First-principles data

r²SCAN+rVV10 gives the band of the bend of OH bonded to Si (mixed with the Si-O stretch of OH bonded to Si; one mode per cell) at the reacting site before the step O-H* + O-Hf(NEtMe)3* → (O)2Hf(NEtMe)2* + HNEtMe (earlier: Hf(NEtMe)4 binds at O-H and loses NEtMe as HNEtMe) on a-SiO2 terminated by OH at an areal density of 4.1 nm⁻² (1.5 nm² cell) (remark: one small patch, and a learned potential made the glass) an assigned motion's contribution to the vibrational band of 45 %.
r²SCAN on HSE06 geometries gives La on Hf's site next to interstitial H in HfO2 in Pca21 (charge -1, spin 1/2, about C1 symmetry, nucleus: O with 2 Hf at 2.00 to 2.03 Å and 1 La at 2.40 Å, 2.47 Å from the atom with the most spin) (remark: this charge is never the stable one; the electron may be partly the host's own; in a test radical the isotropic part was over 25% off the all-electron value) an isotropic ¹⁷O hyperfine constant A_iso of -11.2 MHz and an anisotropic ¹⁷O hyperfine coupling constant b (A∥ = a + 2b) of -6.05 MHz.
optB88-vdW//rev-vdW-DF2 gives the reaction Ru(C2H5)Cp(CO)2* → Ru(C2H5)(CO)2* + (Cp)* on Ru(10-15) precovered with 8.9 O per nm² (1.69 nm² cell) (remark: the same calculation in rev-vdW-DF2 missed its lab check on clean surfaces' barriers; the layer has a lower arrangement that the search missed; the layer rearranges into a higher form than its reference, and a lower one may exist; the search may have missed a lower arrangement of the layer; DFT didn't follow the whole path) a transition-state level on the energy profile, with the gas-phase reactant as zero of -0.25 eV.